Cd$_{5}$Se$_{2}$Te$_{3}$ [R3m, rhombohedral] by HSE06 hybrid DFT => calculated E$_{g}$^dir 1.036 eV